Compound & Space group & System & Theory & net magnetization [μ_B/atom] \\
\hline
Sc5HfMn4 & P4/mmm & - & MGGAC & 1.37 \\
Al$_2$CoCrPt$_2$Ti$_2$ & Pmmm, #47 & uniaxial strain ε = +1.5% along [100] & AM05 & 0.05 \\
UPd2Si2 & I4/mmm & +1.2% biaxial strain in the (001) plane & r2SCAN & 0.00 \\
β-O & - & biaxial ε$_∥$ = -1%, (0001) plane & HSE06+D3 & 1.00 \\